| crystal | space group | functional | atomic volume [Å^3/atom] |
|---|---|---|---|
| AgLiTa2O6 | Cmmm | CHGNet 0.3.0 (machine-learned potential) | 12.2 |